Calculated properties

| Compound | Case | Functional | d(Fe–N_ring) [Å] | Fe–O(hydroxide) bond distance [Å] | Length of the shortest Fe–OH₂ bond [Å] | Largest Fe–Ow bond distance [Å] |
|---|---|---|---|---|---|---|
| aqueous [Fe(C3H4N2)2(OH)(H2O)3]²⁺ | octahedral, sextet, ligand bound by 2 ring N, protonated at ring N ×2; ligand, in any protonation state: pyrazole | B3LYP-D4/C-PCM with no outer waters | 2.081 | 1.852 | 2.142 | 2.154 |